First-principles data

L12 Zr3Al / r²SCAN / mean formation energy of a set of vacancies 2.22 eV
Fe6SnSi (P4/mmm) / r²SCAN / mean formation energy of a set of vacancies 0.84 eV
tetragonal Sc4NiAg3 (P4/mmm, no. 123) / r²SCAN / mean formation energy of a set of vacancies 1.23 eV